Computed values

formula	case	functional	remark	min. Zn-S bond distance [Å]	largest bond length d(Zn–S) [Å]
zinc-blende ZnS(110), with one H2S for each top Zn, a third of them split into SH and H	surface Zn atom (bonded to 4 S; 3.9 Å below the surface's top heavy atom; one of 3 alike)	r2SCAN+rVV10	the surface is metastable, as it has a lower form	2.30	2.35